r2SCAN+rVV10 gives bare tetragonal W2N(001), of the β-Mo2N type (in the lower form that is left once adsorbed atomic F is removed) (remark: the clean slab may have lower forms; the surface is metastable, as it has a lower form) a work function of 3.82 eV.

ωB97M-V//ωB97X-D3(BJ) predicts that the gas-phase dissociation SeCl⁻ → Se + Cl⁻ (remark: not checked against measurements) has a dissociation energy at 0 K of 1.53 eV.

LAK on r2SCAN geometries predicts that a Zn atom (bonded to 4 O; 3.47 Å from the defect) at an O vacancy (charge 0; the missing O was bonded to 4 Zn; nearest metals Zn at 1.4 Å, Zn at 1.9 Å, Zn at 1.9 Å, Ga at 3.3 Å and Zn at 3.5 Å) in amorphous Ga-Zn oxide (Ga:Zn = 1:5) (remark: such values missed their lab check; a learned potential made the glass) has a quadrupole coupling C_Q of ⁶⁷Zn of 15.5 MHz.

HSE06 (partly with r2SCAN force constants) + T-matrix and Boltzmann transport predicts that Si-site Pb in zinc-blende GeSi (F-43m) (ordered model, charge q = 0) (remark: the same calculation in r2SCAN missed its lab check; the real, disordered material conducts heat much less well) has a threshold defect concentration (lowering the lattice thermal conductivity at 300 K by 10%) of 6.7e+17 cm⁻³ and a threshold defect concentration (lowering the lattice thermal conductivity at 300 K by 50%) of 2.8e+19 cm⁻³.